Calculated properties

| crystal | space group | case | method | remark | result |
|---|---|---|---|---|---|
| Lu₂Se₃ | C2/m | - | DFT (r2SCAN) | - | V/N 27.0 Å^3/atom |
| RbPTe₃ | Immm | - | hybrid DFT (HSE06) | - | calculated electronic band gap 0.00 eV |
| CsInBr3 | Imm2 | -1.5% biaxial strain in the (001) plane | r2SCANh | - | calculated electronic band gap 3.68 eV |
| ordered PbSi₀.₅Ge₁.₅ | Cm | - | r2SCAN+rVV10 | - | electronic DOS in a window of about ±0.2 eV centered on the Fermi energy 0.083 states/eV per atom |
| CaRhCoP₂ | I4̄m2 | strained +1.5% in shear between [110] and [001] | r2SCAN+rVV10 | - | net magnetization 0.24 μ_B/atom |
| Ta₄NbW | C2/m | - | DFT (LDA) | - | electronic DOS in a window of about ±0.2 eV centered on the Fermi energy 1.160 states/eV per atom |
| ordered Zn₀.₄Cd₀.₆S₀.₂Se₀.₈ | Imm2 | - | DFT-PBEsol | - | calculated electronic band gap 0.78 eV |
| Pd₁₀ZnIn | C2/m | - | MACE-MPA-0 (machine-learned potential) | - | Voigt–Reuss–Hill shear modulus 43.54 GPa; E_Hill 118.8 GPa; Poisson's ratio νH in the Hill approximation 0.364; longitudinal sound speed in the polycrystalline material 4.305 km/s; vt (polycrystal) 1.991 km/s; Debye temperature (elastic) 266.8 K |
| ScAgPtZn | F4̄3m | - | DFT (r2SCAN) | - | calculated electronic band gap 0.00 eV |
| MoGeSi | F222 | - | TM | - | formation energy from the elements -0.40 eV/atom |
| In₄NSb₃ | R3m | - | hybrid DFT (HSE06) | - | electronic DOS in a window of about ±0.2 eV centered on the Fermi energy 0.133 states/eV per atom |
| Zr₃Pt₄As₄ | I4̄2m | - | DFT-PBEsol | - | lowest Γ-point phonon frequency excluding acoustic modes (imaginary reported as negative) 81.39 1/cm; orientation-averaged phonon thermal conductivity at 300 K 5.492 W/m·K; in-plane (⊥ c) lattice thermal conductivity at 300 K 5.645 W/m·K; c-axis κ_lat at 300 K 5.184 W/m·K; κl,avg (300 K, no isotope scattering) 5.514 W/m·K |
| Ti₂FeIr₂PdAl₂ | P4̄m2 | - | r2SCAN+SOC | - | electronic DOS in a window of about ±0.2 eV centered on the Fermi energy 0.434 states/eV per atom; max. atomic spin moment ms 1.591 Bohr magnetons; largest absolute orbital contribution to an atom's magnetic moment 0.013 Bohr magnetons |
| Ca₂LaFeO₆ | Fm3̄m | - | DFT (r2SCAN) | not the ground state | V/N 13.7 Å^3/atom |
| CdMg4O5 | I-4m2 | +4.5% shear strain between [001] and [100] | PET-OMAD-S+D3(BJ) (machine-learned potential) | - | strain energy 4.324 meV per atom; shear component of the stress tensor 2.466 GPa |
| Ba₃SSe₂ | P3̄m1 | - | DFT (LDA) | - | lowest Γ-point phonon frequency excluding acoustic modes (imaginary reported as negative) 65.38 1/cm |
| Mg2LiInSe4 | Cm | - | DFT (r2SCAN) | - | V/N 26.3 Å^3/atom |
| YGeS | P4/nmm | - | PET-MAD-S 1.6 (machine-learned potential) | - | Voigt–Reuss–Hill shear modulus 55.92 GPa; E_Hill 137.6 GPa; elastic stiffness coefficient c11 169.4 GPa; elastic stiffness coefficient c12 57.87 GPa; elastic stiffness coefficient c13 40.31 GPa; elastic stiffness coefficient c33 153.6 GPa |
| AcRhH₆ | R3̄m | -3% equibiaxial strain in (0001) | DFT-PBEsol | - | V/N 9.3 Å^3/atom |
| TiNbCr₄ | F4̄3m | - | DFT-PBEsol | - | V/N 13.2 Å^3/atom |
| RhSb | P6₃/mmc | - | DFT (LDA) | - | electronic DOS in a window of about ±0.2 eV centered on the Fermi energy 0.477 states/eV per atom; average electron speed at the Fermi level 7.241 10⁵ m/s |
| Cr₃MnSn₂ | P4mm | - | DFT (LDA) | - | electronic DOS in a window of about ±0.2 eV centered on the Fermi energy 1.001 states/eV per atom |
| Rb₂InAsI₆ | R3 | P = 1 GPa | MACE-MPA-0+D3(BJ) (machine-learned potential) | without LO-TO splitting | highest-frequency Γ mode without LO–TO splitting 130 1/cm |
| InGa3O6 | R-3 | - | DFT (r2SCAN) | without LO-TO splitting | highest-frequency Γ mode without LO–TO splitting 680 1/cm |
| ordered NbNiSi₀.₅Ge₀.₅ | Imma | - | DFT (r2SCAN) | - | volumetric mass density 8.062 g/cm^3; mean NN distance 2.428 Å; a-axis lattice constant 5.069 Å; length of lattice vector b 5.078 Å; unit cell dimension c 12.93 Å; avg. distance from Si to its 4 NNs 2.303 Å |
| H5NCl2 | Imm2 | at 2 GPa | HSE06+D3 | - | V/N 12.5 Å^3/atom |
| Fe₂Bi₂O₇ | C2/m | - | PBEsol+SOC | - | max. atomic spin moment ms 2.364 Bohr magnetons; largest absolute orbital contribution to an atom's magnetic moment 0.007 Bohr magnetons |
| TiTaSi | P4/nmm | - | DFT (r2SCAN) | - | V/N 16.5 Å^3/atom |
| Mg₃Sn₃Zn₂O₈ | P4mm | - | DFT-PBEsol | doubtful | hole conductivity effective mass (directional harmonic mean) 2.180 m₀ |
| ordered In₀.₂₅Al₀.₇₅P₀.₇₅As₀.₂₅ | P3m1 | - | DFT-PBEsol | - | V/N 22.2 Å^3/atom |
| ordered LiMg₀.₅Cd₀.₅Sb | P4̄m2 | - | DFT (r2SCAN) | - | volumetric mass density 4.441 g/cm^3; mean NN distance 2.876 Å; a-axis lattice constant 4.709 Å; unit cell dimension c 6.644 Å; avg. NN distance at the Sb site (8 neighbors) 2.882 Å |
| CsRb2InBr3Cl | Pm | - | SCAN+rVV10 | - | V/N 39.6 Å^3/atom |